DFT results

Task: estimate the r2SCAN+D3(BJ) result for substitutional arsenic on the selenium site (next to 1 Bi and 2 Sb) in Bi<sub>3</sub>Sb<sub>3</sub>Se<sub>2</sub>Te<sub>7</sub> in Cm (1 in 6).
Answer: substitution energy 0.95 eV

Task: estimate the GGA-PBEsol result for substitutional lead on the antimony site (9-fold site) in Co<sub>6</sub>CaSb<sub>4</sub> in P-6m2 (1 in 12).
Answer: lattice constant a 7.160 Å, lattice constant c 3.881 Å, mean distance from the doped site to its 9 nearest neighbours 2.581 Å and change in volume per atom 0.943 %